We ran r2SCAN+rVV10 on one H2O molecule on free-standing pristine monolayer InSe (at the transition state for passing through) (remark: bonds of the sheet break open) and found that its center-of-mass distance from the midplane of the sheet is 2.57 angstrom, its angle between the line from the molecule's O to the mean of its H and the normal that points away from the sheet is 13 degrees, its Bader charge of the molecule is -0.10 e, its shortest O(molecule)–In(sheet) distance is 2.20 angstrom, its shortest H(molecule)–Se(sheet) distance is 1.90 angstrom and its longest O-H bond length in the molecule is 1.029 Å. When an isolated O2 molecule on a freestanding monolayer of hexagonal BN with a four-atom nanopore (one nitrogen atom and its three neighbors missing) whose 6 rim atoms are replaced by oxygen (at the penetration transition state) is calculated with r2SCAN+rVV10, the center-of-mass distance from the midplane of the sheet is 0.01 angstrom, the lateral center-of-mass offset from the defect center is 0.01 angstrom, the acute angle between the molecule's axis and the sheet's normal is 3 degrees, the Bader charge of the molecule is -0.02 e, the shortest distance from the molecule's O to the sheet's O is 2.64 Å and the O-O bond length in the molecule is 1.218 Å. When HF/porous graphene (one molecule, free-standing sheet, fused two-ring C10 unit removed, 8 rim atoms with one H each) (at the penetration transition state) is calculated with r2SCAN+rVV10, the center-of-mass distance from the midplane of the sheet is 0.71 angstrom, the lateral center-of-mass offset from the defect center is 0.24 angstrom, the angle between the line from the molecule's F to its H and the normal that points away from the sheet is 94 degrees, the Bader charge of the molecule is -0.03 e, the shortest distance from the molecule's H to the sheet's H is 1.72 Å and the shortest F(molecule)–H(sheet) distance is 2.33 angstrom.